Computed values

Task: estimate the r²SCAN result for potassium sodium hexafluorosilicate (KNaSiF<sub>6</sub>) (Pna2<sub>1</sub>, no. 33).
Answer: density ρ 2.77 g/cm^3, ΔE vs. competing phases 11 meV per atom and atomization energy per atom 4.69 eV per atom